Calculated properties

## N/Ti-terminated TiN(100) with adsorbed CNH
rev-vdW-DF2 results
shortest C–N bond length between adsorbate and surface: 1.40 Å
shortest C–Ti bond length between adsorbate and surface: 2.12 Å
shortest N–Ti bond length between adsorbate and surface: 2.25 Å
intramolecular C–N bond length of the adsorbed species: 1.33 Å
intramolecular N–H bond length of the adsorbed species: 1.03 Å

## perovskite SrTiO3 with 1 Sr replaced by La and 1 Ti by Al in a supercell of 4 formula units, lowest arrangement found, (111) film at +2% biaxial strain, space group P1, pseudocubic axes a ≤ b ≤ c, single domain at 0 K and fixed strain
PBEsol results
remark: the same calculation in r2SCAN+rVV10 missed its lab check; functionals disagree on how polar it is; for one orientation of the dopants; the cell is polar, so this may be a frozen ferroelectric's response; omits the quantum motion that keeps real SrTiO3 non-polar
isotropic average of the static dielectric tensor: 111
static dielectric constant εs normal to the film plane: 95.5
static dielectric constant along a: 143
static permittivity εb: 93.2
static dielectric constant along c: 97.9